DFT results

| formula | space group | case | method | remark | result |
|---|---|---|---|---|---|
| interstitial hydrogen near the interface between amorphous HfO2 and the underlying amorphous Al2O3 | - | within amorphous Al2O3, 1.9 Å off interface 2, attached to 1 O in charge state q = +1, to 2 Hf in charge state q = -1 | HISS | one site in one model; shallow levels aren't counted; its depth differs with its charge | stable charge state q at EF = EV (amorphous HfO2) 1 e; equilibrium charge state at EF = EC in a-HfO2 -1 e |
| gas-phase reaction Sc(dmap)3 + H2O → Sc(OH)(dmap)2 + Hdmap | - | dmap: 1-dimethylamino-2-propoxo | ωB97M(2)//PBE0-D3(BJ) | not checked against measurements | ΔH_rxn at 298 K 12.9 kJ mol⁻¹ |
| a Ga vacancy near the interface of Al2O3 on GaN(0001) | - | 4.2 Å into the GaN from interface 2, the N face, (000-1), of GaN against Al2O3, at a site bonded to 4 N | HSE06 | one site in one model | net spin moment of the cell at charge -3 0.00 Bohr magnetons; smallest N-N interatomic distance across the vacant site (charge state -3) 3.51 Å |
| 4H-SiC | - | vacancy on the C sublattice (V_C), most stable geometry for each charge state | DD-r2SCAN | not checked against measurements | relaxation volume ΔV_rel of the 0 charge state -1.8 Å3; rate of change of formation energy with (001) in-plane biaxial tensile strain at charge 0 65 meV/%; lowest slope of formation energy vs. tensile strain among defect orientations, uniaxial stress along [100], charge 0 -34 meV/%; strain sensitivity of the defect formation energy under [100] uniaxial tensile stress, signed maximum over orientations (q = 0) 146 meV/% |
| gas-phase reaction Ti(CF3)(NMe2)3 → Ti(NMe2)3 + CF3 | - | - | PBE0-D3(BJ) | - | bond dissociation energy at 298 K (as an enthalpy) 284.6 kJ mol⁻¹; entropy of reaction, ΔS_rxn (T = 298 K, P = 1 bar) 187 J/(mol K) |
| CrF4⁻ + F dissociation channel of isolated CrF5⁻ | - | - | ωB97M-V//ωB97X-D3(BJ) | not checked against measurements; far from the other functionals | dissociation energy at 0 K 3.28 eV |
| reaction SiN(C(CH3)(NCH3))(CH3)* → Me-amd* + Si* on Ru/Si-terminated CsCl-type RuSi(110) | - | Me-amd: N,N'-dimethylacetamidinate | rev-vdW-DF2 | this method missed its lab check; the barrier may be far too high, as the path may not begin at the reactant's lowest pose | activation energy (Ea) relative to the adsorbed reactant state 0.35 eV |
| VH⁻ + O dissociation channel of isolated V(O)H⁻ | - | - | ωB97M-V//ωB97X-D3(BJ) | not checked against measurements; unsure, as CCSD(T) disagrees | dissociation energy at 0 K 6.80 eV |
| Al2O3 | - | primary Al recoil, corundum structure, PKA coordinated by 6 O, 190-atom supercell, T = 0 K, recoil direction about 3° from [10-10] and 37° from the direction to a bonded neighbor, impact parameter 0.6 Å with the Al atom 2.7 Å ahead | r2SCAN molecular dynamics | - | maximum displacement of the primary knock-on atom after a recoil of 42.8 eV 1.88 Å; maximum displacement of the primary knock-on atom after a recoil of 51.4 eV 2.03 Å; maximum displacement of the primary knock-on atom after a recoil of 61.6 eV 2.18 Å; maximum displacement of the primary knock-on atom after a recoil of 74 eV 2.37 Å; maximum displacement of the primary knock-on atom after a recoil of 81 eV 2.51 Å; maximum displacement of the primary knock-on atom after a recoil of 88.7 eV 3.03 Å |
| tetragonal Ga2Ta3 | P4/mbm | r2SCAN-relaxed structure | HSE06 + Boltzmann transport with a constant mean free path | the same calculation in r2SCAN missed its lab check; so anisotropic that a polycrystal's value can lie far from the mean | 1/(e·abs(mean RH)) at 295 K 2.48 ×10²² cm⁻³; μH/λ at 295 K (mean free path λ in nm) 1.32 cm²/(V s) |
| gaseous WO2H2⁺ | - | doublet, cation of: dihydridodioxotungsten | ωB97X-D3(BJ) | - | minimum W–O distance between central atom and ligand 1.652 Å; longest centre–ligand distance r_max(W–O) 1.814 Å; distance from central W to ligand H 1.700 Å; H–W–H interatomic angle 120 °; narrowest H–W–O angle 104 °; max. bond angle H-W-O 112 ° |
| product complex of the gas-phase protolysis CoCp2 + HCl → CoCpCl + CpH | - | total electron spin 1/2 | ωB97M-V//ωB97X-D3(BJ) | not checked against measurements | relative enthalpy ΔH at 298 K (isolated reactants taken as zero) -25.7 kJ mol⁻¹ |
| the aqueous equilibrium [ZrF3(H2O)5]⁺ + F⁻ ⇌ [ZrF4(H2O)4] + H2O | - | - | PBE0-D3(BJ)/SMD//B3LYP-D4 with no outer waters | the same calculation in ωB97M-V/SMD missed its lab check; the method's mean absolute error on like measurements is 8.8 log units | log10 of the complex formation constant at 25 °C 21.7 |
| a single Pd adatom on bare TiN(100) | - | - | rev-vdW-DF2 | the same calculation in r2SCAN+rVV10 missed its lab check on barriers; the program warned about an electronic state | minimum activation energy for surface diffusion by hopping 0.228 eV |
| gaseous MoOClI | - | name: chloroiodooxomolybdenum | ωB97X-D3(BJ) | - | zero-point vibrational energy 0.134 eV |
| free pair of neutral helium and nitrogen atoms | - | energies in the center-of-mass system, collision at zero impact parameter, lowest state found | scalar-relativistic r2SCAN | not checked against measurements | distance of closest approach at 1000 eV 0.1141 Å; distance of closest approach at 3000 eV 0.0505 Å |